First-principles data

1. bare W(110), surface W atom (bonded to H and 10 W; level with the adsorbate-free surface's top heavy atom; one of 2 alike) beside the adsorbed product of the step NMe2* → MeN=CH2* + H* (earlier: NMe2 is adsorbed alone), coverage 0.88 per nm²: PBEsol ΔSCF on r2SCAN+rVV10 geometries (remark: its lab check passed, but had no case like this; the product may have lower forms) W 4f7/2 core-level binding energy relative to E_F (calibrated against one experimental peak) 31.20 eV, W 4f7/2 BE shift from the substrate signal -0.19 eV